Calculated properties

1. YScIn2N4 [P4/mmm]: vdW-DF3-opt1 volume 13 A^3/atom